Simulation summary

- hexagonal Ni2SnTe (space group P-6m2): r2SCAN meta-GGA calculated energy gap 0.00 eV